formula & space group & case & functional & remark & stretching force constant between H and Si (the nearest Si among the neighbors of H and of its starting site) [eV/Å²] & stretching force constant between H and Si (the 2nd nearest Si among the neighbors of H and of its starting site) [eV/Å²] & stretching force constant between H and N (the nearest N among the neighbors of H and of its starting site) [eV/Å²] & stretching force constant between H and N (the 2nd nearest N among the neighbors of H and of its starting site) [eV/Å²] & stretching force constant between H and N (the 3rd nearest N among the neighbors of H and of its starting site) [eV/Å²] & stretching force constant between H and Si (the 3rd nearest Si among the neighbors of H and of its starting site) [eV/Å²] \\
\hline
β-Si3N4 & P63/m & H on N's site, 2c (on the threefold axis) N site, charge -2, H relaxed off the site, like an interstitial beside a vacancy & PBEsol & rough, as an atom is too loosely held to be harmonic & 6.4 & 2.1 & 3.2 & 2.9 & 1.6 & 1.6 \\